First-principles data

The (110) surface of Cs2Zn2STe2 in C2/m (4.1 Å film) was studied in r2SCAN meta-GGA, where its surface energy per unit area equals 0.18 J m⁻².
Within MACE-MPA-0 (machine-learned potential), the FePt$_{2}$ (001) surface in I4/mmm, tetragonal (11.3 Å film) is found to have a surface energy per unit area of 1.51 J m⁻².
Within DFT (PBEsol), the Mn$_{4}$Al$_{3}$ (001) surface in I4/mmm, tetragonal (10.4 Å film) is found to have a surface energy per unit area of 1.27 J m⁻².
Within DFT (PBEsol), the ZnSnSbBi (11-20) surface in R3m, rhombohedral (6.8 Å film) is found to have a surface energy per unit area of 0.43 J m⁻².
the InSiO$_{3}$ (11-20) surface in P-31m, trigonal (9.5 Å film) was studied in mBEEF (remark: doubtful: it includes the strain energy of another functional's geometry), where its surface energy per unit area equals 0.92 J m⁻².
The (110) surface of BeZnS2 in I-42d (7.2 Å film) was studied in DFT-LDA (remark: doubtful: it includes the strain energy of another functional's geometry), where its surface energy per unit area equals 0.87 J m⁻².
Within HSE06 hybrid DFT, the Au$_{3}$Cu (10-11) surface in P6$_{3}$/mmc, hexagonal (10.1 Å film) (remark: doubtful: it includes the strain energy of another functional's geometry) is found to have a surface energy per unit area of 1.00 J m⁻².
Within DFT (PBEsol), the Ca$_{3}$SeC$_{3}$ (11-20) surface in P-6m2, hexagonal (4.0 Å film) is found to have a surface energy per unit area of 0.67 J m⁻².
Within DFT (PBEsol), the (11-20) surface of IrNiSi4 in R-3m (7.8 Å film) is found to have a surface energy per unit area of 1.52 J m⁻².
Within r2SCAN+D3(BJ), the (001) surface of UTcC2 in Pnma (5.5 Å film) is found to have a surface energy per unit area of 3.13 J m⁻².
Within r2SCAN+SOC, the PtZn$_{3}$ (100) surface in I4/mmm, tetragonal (9.3 Å film) (remark: doubtful: it includes the strain energy of another functional's geometry) is found to have a surface energy per unit area of 1.49 J m⁻².
the TiRh (010) surface in Cmcm, orthorhombic (9.3 Å film) was studied in LDA (VWN) (remark: doubtful: it includes the strain energy of another functional's geometry), where its surface energy per unit area equals 1.98 J m⁻².